Mo [Im-3m], Fe solute by r²SCAN (remark: this method missed its lab check on differences between solutes) => equilibrium vacancy-mechanism diffusion activation energy Q, measured from its lowest-energy site 4.35 eV
Ta [Im-3m], dissolved Co by PBEsol on r²SCAN geometries (remark: the same calculation in r2SCAN missed its lab check on differences between solutes) => equilibrium vacancy-mechanism diffusion activation energy Q, measured from its lowest-energy site 4.46 eV
Os [P63/mmc], Ru solute by r²SCAN (remark: this method missed its lab check on differences between solutes) => equilibrium vacancy-mechanism diffusion activation energy Q, measured from its lowest-energy site 6.45 eV
Re [P63/mmc], Al solute by r²SCAN (remark: this method missed its lab check on differences between solutes) => equilibrium vacancy-mechanism diffusion activation energy Q, measured from its lowest-energy site 4.79 eV
Ir [Fm-3m], dissolved Al by r²SCAN (remark: this method missed its lab check on differences between solutes) => equilibrium vacancy-mechanism diffusion activation energy Q, measured from its lowest-energy site 4.10 eV
Ru [P63/mmc], Ni solute by RPBE on r²SCAN geometries (remark: the same calculation in r2SCAN missed its lab check on differences between solutes) => equilibrium vacancy-mechanism diffusion activation energy Q, measured from its lowest-energy site 4.42 eV
Zr [P63/mmc], W solute by r²SCAN (remark: this method missed its lab check on differences between solutes) => equilibrium vacancy-mechanism diffusion activation energy Q, measured from its lowest-energy site 2.98 eV
W [Im-3m], Li solute by PBEsol on r²SCAN geometries (remark: the same calculation in r2SCAN missed its lab check on differences between solutes) => equilibrium vacancy-mechanism diffusion activation energy Q, measured from its lowest-energy site 5.19 eV
Cu [Fm-3m], Ru solute by optB86b-vdW on r²SCAN geometries (remark: the same calculation in r2SCAN missed its lab check on differences between solutes) => equilibrium vacancy-mechanism diffusion activation energy Q, measured from its lowest-energy site 2.32 eV
Rh [Fm-3m], Ag solute by RPBE on r²SCAN geometries (remark: the same calculation in r2SCAN missed its lab check on differences between solutes) => equilibrium vacancy-mechanism diffusion activation energy Q, measured from its lowest-energy site 3.25 eV
Ti [P63/mmc], Si solute by r²SCAN (remark: this method missed its lab check on differences between solutes) => equilibrium vacancy-mechanism diffusion activation energy Q, measured from its lowest-energy site 3.41 eV